{"formula": "(110) face of rutile TiO2 without adsorbates", "case": "ligand transfer O* + PCl3 → O-PCl2* + Cl*, which hands Cl to a top Ti atom (originally bonded to 5 O), 1.15 nm² cell", "xc": "r2SCAN+rVV10", "remark": "its electronic state is in doubt; other bonds change too; sensitive to the slab's thickness; the saddle covers only a later part of the step", "Cl-Ti distance at the transition state (a bond that the reaction forms) [Å]": 2.38, "P-O distance at the transition state (a bond that the reaction forms) [Å]": 1.71, "P-Cl distance at the transition state (a bond that the reaction breaks) [Å]": 2.64, "lower bound on the transition state's imaginary frequency [cm-1]": 72}